Computed values

- W (110), bare, reaction C7H18NSi* → CH2* + C6H16NSi* at a full inhibitor layer of (diethylamino)trimethylsilane (bound by SiMe3(NEt2) → SiC7H18N* + ½ H2; 2.0 per nm²), 1.48 nm² surface unit cell: transition-state theory on optB88-vdW//r2SCAN+rVV10 (remark: r2SCAN+rVV10 missed its lab check on layers' densities and losses; the products may lie far above their lowest places; with estimated vibrations) log10(k_−1/s⁻¹) for the reverse step at 250 °C 8.2
- Si(100)-(2×1):NH₂,H (one pair per dimer, NH₂ confined to one side of the dimer row), reaction N-H* + MoOCl4 → N-MoOCl3* + HCl, supercell area 1.18 nm², p_gas = 10 Pa: transition-state theory on r2SCAN+rVV10 (remark: this method missed its lab check on sticking probabilities; the adsorbed by-product has given its proton to another atom; the path was followed in a higher electronic state) log10(k_−1/s⁻¹) for the reverse step at 250 °C 5.4
- bare cubic TaN(100), distorted, reaction Mo(PhEt)2 → C16H19Mo* + H* (by C-H scission, on the surface's metal atoms; Mo(PhEt)2 = bis(ethylbenzene)molybdenum), supercell area 1.54 nm², p_gas = 10 Pa: transition-state theory on rev-vdW-DF2//r2SCAN+rVV10 (remark: this method missed its lab check on sticking probabilities; a higher saddle may lie on the way; a structure isn't fully relaxed; its electronic state is in doubt; the ideal slab's distortion is peculiar to this cell) log10(k_−1/s⁻¹) for the reverse step at 250 °C -0.7, log10 of the reaction probability per impingement at T = 250 °C 0.0
- disordered RuO₂/Ru(0001) with 3.8 OH nm⁻², a stand-in for ruthenium's native oxide, reaction O-H* + Hf(NMe2)4 → O-Hf(NMe2)3* + HNMe2 (Hf(NMe2)4 = tetrakis(dimethylamido)hafnium) at a full inhibitor layer of pyridine (bound by pyridine → pyridine*; 1.9 per nm²), less one molecule per cell,, supercell area 1.57 nm², p_gas = 10 Pa: transition-state theory on optB88-vdW//r2SCAN+rVV10 (remark: not checked against measurements; from a constrained structure, not a true saddle; its electronic state is in doubt; one patch of a glass that a learned potential made; with estimated vibrations) log10(k_−1/s⁻¹) for the reverse step at 250 °C 10.9, log10 of the reaction probability per impingement at T = 250 °C 0.0
- Cu (111), bare, reaction Al(iBu)3 → AlC8H18* + C4H8* + H* (in which further bonds part too; Al(iBu)3 = triisobutylaluminium), supercell area 1.48 nm², p_gas = 10 Pa: transition-state theory on r2SCAN+rVV10 (remark: this method missed its lab check on sticking probabilities; a lower path may exist; other bonds change too) log10(k_−1/s⁻¹) for the reverse step at 250 °C 1.2
- amorphous HfO2 with 6.7 OH per nm², reaction C6H15OSi* + H2O → C6H16OSi + OH* at a full inhibitor layer of butyl(dimethylamino)dimethylsilane (bound by SiMe2(nBu)(NMe2) + H* → SiC6H15* + C2H7N; 2.5 per nm²), 1.19 nm² cell, gas at 10 Pa: transition-state theory on HSE06-D3(BJ)//r2SCAN+rVV10 (remark: r2SCAN+rVV10 missed its lab check on layers' densities and losses; crowded by its periodic images; one patch of a glass that a learned potential made; other bonds change too) log10(k_−1/s⁻¹) for the reverse step at 250 °C 11.6
- Ru (0001), bare, reaction Ru(EtCp)2 → C14H17Ru* + H* (by C-H scission; Ru(EtCp)2 = bis(ethylcyclopentadienyl)ruthenium) at a full inhibitor layer of pinacolborane (bound by HBpin → BC6H12O2* + ½ H2; 2.5 per nm²), less one molecule per cell,, supercell area 1.57 nm², p_gas = 10 Pa: transition-state theory on optB88-vdW//r2SCAN+rVV10 (remark: not checked against measurements; a spectator ligand has slipped on or left its metal; an unconfirmed saddle; with estimated vibrations) log10(k_−1/s⁻¹) for the reverse step at 250 °C 6.5
- SiO₂(101) (α-cristobalite, 4.9 single SiOH/nm²), reaction O-H* + HfCl4 → O-HfCl3* + HCl at a full inhibitor layer of (dimethylamino)trimethylsilane (bound by SiMe3(NMe2) + H* → SiC3H9* + C2H7N; 2.5 per nm²), supercell area 1.63 nm², p_gas = 10 Pa: transition-state theory on rev-vdW-DF2//r2SCAN+rVV10 (remark: not checked against measurements; from a constrained structure, not a true saddle; the true top may be higher; with estimated vibrations) log10(k_−1/s⁻¹) for the reverse step at 250 °C 12.2
- Mo (110), bare, reaction Mo(cht)(CO)3 → Mo(cht)(CO)2* + CO* (Mo(cht)(CO)3 = tricarbonyl(cycloheptatriene)molybdenum) at a full inhibitor layer of aniline (bound by aniline → C6H6N* + ½ H2; 2.6 per nm²), supercell area 1.54 nm², p_gas = 10 Pa: transition-state theory on optB88-vdW//r2SCAN+rVV10 (remark: not checked against measurements; from a constrained structure, not a true saddle; the top is only an upper limit; the top may be a constrained point on the way into the layer; with estimated vibrations) log10(k_−1/s⁻¹) for the reverse step at 250 °C -10.2, log10 of the reaction probability per impingement at T = 250 °C -27.0
- β-Si₃N₄(0001) terminated with 6.0 Cl/nm² and 6.0 NH/nm², reaction Cl* + RuO4 → RuO4Cl* (bound by one of its O in the place of that Cl), supercell area 1.50 nm², p_gas = 10 Pa: transition-state theory on HSE06-D3(BJ)//r2SCAN+rVV10 (remark: r2SCAN+rVV10 missed its lab check on sticking probabilities; a lower path may exist; its electronic state is in doubt) log10(k_−1/s⁻¹) for the reverse step at 250 °C -1.0
- amorphous TiO₂ (4.1 OH/nm²) after O-H* + RuCpEt(CO)2 → O-Ru(C₅H₅)(CO)₂* + C₂H₆, reaction Ru(C5H5)(CO)2* + H2 → RuH(C5H5)(CO)2* + H* (with that H on an atom that held the fragment), supercell area 1.46 nm², p_gas = 10 Pa: transition-state theory on rev-vdW-DF2//r2SCAN+rVV10 (remark: not checked against measurements; a product has no bond to the surface, and might desorb; one patch of a glass that a learned potential made; other bonds change too) log10(k_−1/s⁻¹) for the reverse step at 250 °C -2.2
- bare C54-TiSi2(001), reaction C2H5O* + H2O → EtOH + OH* at a full inhibitor layer of ethanol (bound by EtOH → C2H5O* + H*; 5.1 per nm²), 1.57 nm² cell, gas at 10 Pa: transition-state theory on r2SCAN+rVV10 (remark: this method missed its lab check on layers' densities and losses; a barrierless path may exist; other bonds change too; the reference surface relaxed to a lower form; the saddle may be that of another motion; the slab has a lower form; the surface rearranged as it relaxed) log10(k_−1/s⁻¹) for the reverse step at 250 °C 10.4
- 4H-SiC(0001), with one H on each top Si atom, reaction Si-H* + MoF6 → Si-F* + MoHF5, 0.98 nm² cell, gas at 10 Pa: transition-state theory on HSE06-D3(BJ)//r2SCAN+rVV10 (remark: r2SCAN+rVV10 missed its lab check on sticking probabilities; on the hexagonally stacked one of this polytype's two terraces) log10(k_−1/s⁻¹) for the reverse step at 250 °C -4.3, log10 of the reaction probability per impingement at T = 250 °C -14.8
- wurtzite CoO(0001) with 5.7 bridging OH per nm² (a model of cobalt's native oxide), reaction MoCl5 → MoCl4* + Cl* at a full inhibitor layer of 3-hexyne (bound by hexyne + H* → C6H11*; 2.8 per nm²), less one molecule per cell,, 1.40 nm² cell, gas at 10 Pa: transition-state theory on HSE06-D3(BJ)//r2SCAN+rVV10 (remark: not checked against measurements; a surface atom is drawn up, over an unknown barrier; with estimated vibrations) log10(k_−1/s⁻¹) for the reverse step at 400 °C 10.9
- amorphous WO3 with 4.1 OH per nm² (a model of tungsten's native oxide), reaction O-H* + HfCl4 → O-HfCl3* + HCl at a full inhibitor layer of trimethoxy(propyl)silane (bound by Si(nPr)(OMe)3 + H* → SiC5H13O2* + CH4O; 2.0 per nm²), less one molecule per cell,, 1.46 nm² cell, gas at 10 Pa: transition-state theory on rev-vdW-DF2//r2SCAN+rVV10 (remark: not checked against measurements; an unconfirmed saddle; one patch of a glass that a learned potential made; other bonds change too; with estimated vibrations) log10(k_−1/s⁻¹) for the reverse step at 250 °C 7.3
- bare (100) face of TiN, reaction Mo(cht)(CO)3 → Mo(cht)(CO)2* + CO* (and then CO leaves to the gas; Mo(cht)(CO)3 = tricarbonyl(cycloheptatriene)molybdenum) at a full inhibitor layer of ethanol (bound by EtOH → C2H5O* + ½ H2; 6.7 per nm²), supercell area 1.78 nm², p_gas = 10 Pa: transition-state theory on rev-vdW-DF2//r2SCAN+rVV10 (remark: not checked against measurements; a higher saddle may lie on the way; from a constrained structure, not a true saddle; with estimated vibrations) log10(k_−1/s⁻¹) for the reverse step at 250 °C 6.0, log10 of the reaction probability per impingement at T = 250 °C -27.4
- hydroxylated (0001) surface of hexagonal La₂O₃ with 10.0 OH groups per nm², reaction O-H* + Ru(EtCp)2 → O-Ru(EtCp)* + EtCpH (Ru(EtCp)2 = bis(ethylcyclopentadienyl)ruthenium) at a full inhibitor layer of aniline (bound by aniline + OH* → C6H6N* + H2O; 3.3 per nm²), less one molecule per cell,, supercell area 1.20 nm², p_gas = 10 Pa: transition-state theory on r2SCAN+rVV10 (remark: not checked against measurements; other bonds change too; the slab has a lower form; the surface has many forms, and lower ones may exist; with estimated vibrations) log10(k_−1/s⁻¹) for the reverse step at 250 °C 11.0
- a-Al₂O₃ slab with 7.2 surface OH per nm², reaction O-H* + MoO2(acac)2 → O-MoO2(acac)* + Hacac (MoO2(acac)2 = bis(acetylacetonato)dioxomolybdenum) at a full inhibitor layer of acetic acid (bound by AcOH + OH* → C2H3O2* + H2O; 5.4 per nm²), supercell area 1.11 nm², p_gas = 10 Pa: transition-state theory on HSE06-D3(BJ)//r2SCAN+rVV10 (remark: not checked against measurements; one patch of a glass that a learned potential made; the inhibitors move aside, over an unknown barrier; the reference layer relaxed to a lower form; the slab has a lower form; with estimated vibrations) log10(k_−1/s⁻¹) for the reverse step at 250 °C 3.6, log10 of the reaction probability per impingement at T = 250 °C -26.5
- Si₀.₅Ge₀.₅(100) with OH on each dimer's Si and H on its Ge, on alternate sides of the row, reaction Ge-H* + RuO4 → Ge-(RuO4·H)*, supercell area 1.22 nm², p_gas = 10 Pa: transition-state theory on rev-vdW-DF2//r2SCAN+rVV10 (remark: this method missed its lab check on sticking probabilities; a lower, reacted state exists; its electronic state is in doubt; one random arrangement of the alloy) log10(k_−1/s⁻¹) for the reverse step at 250 °C -5.9, log10 of the reaction probability per impingement at T = 250 °C 0.0
- bare Pt(111), reaction MoCl5 → MoCl4* + Cl* at a full inhibitor layer of pyridine (bound by pyridine → C5H4N* + ½ H2; 4.2 per nm²), less one molecule per cell,, 1.67 nm² cell, gas at 10 Pa: transition-state theory on optB88-vdW//r2SCAN+rVV10 (remark: not checked against measurements; an unconfirmed saddle; its electronic state is in doubt; the inhibitors move aside, over an unknown barrier; with estimated vibrations) log10(k_−1/s⁻¹) for the reverse step at 400 °C 11.6
- hydroxylated monoclinic ZrO2(-111), with 4.5 bridging OH per nm², carrying the product of O-H* + Mo(NMe2)4 → O-Mo(NMe2)3* + HNMe2, reaction Mo(NMe2)3* + H2 → MoH(NMe2)2* + HNMe2 (with further changes of bonds), supercell area 1.33 nm², p_gas = 10 Pa: transition-state theory on rev-vdW-DF2//r2SCAN+rVV10 (remark: not checked against measurements; a barrierless path may exist; a structure isn't fully relaxed; the precursor's own reaction is doubtful) log10(k_−1/s⁻¹) for the reverse step at 250 °C 8.1
- rutile SnO₂(110) terminated by 4.7 terminal and 4.7 bridging OH groups per nm², reaction O-H* + MoF6 → O-MoF5* + HF, supercell area 1.29 nm², p_gas = 10 Pa: transition-state theory on optB88-vdW//r2SCAN+rVV10 (remark: r2SCAN+rVV10 missed its lab check on sticking probabilities; a lower path may exist; a proton moves first, over the path's highest saddle; other bonds change too; sensitive to the slab's thickness) log10(k_−1/s⁻¹) for the reverse step at 250 °C 10.0, log10 of the reaction probability per impingement at T = 250 °C -2.4
- amorphous MoO₃ surface bearing 4.1 OH groups per square nanometer, a model of the native oxide on Mo metal, reaction [C2H5O]* + MoO2Cl2 → Cl* + [C2H5O]MoO2Cl at a full inhibitor layer of ethanol (bound by EtOH + OH* → C2H5O* + H2O; 3.4 per nm²), less one molecule per cell,, supercell area 1.46 nm², p_gas = 10 Pa: transition-state theory on rev-vdW-DF2//r2SCAN+rVV10 (remark: not checked against measurements; from a constrained structure, not a true saddle; in the adsorbed product the ligand only bridges to the surface; one patch of a glass that a learned potential made; the constraint may raise the top; the products lie above the transition state; with estimated vibrations) log10(k_−1/s⁻¹) for the reverse step at 400 °C 10.6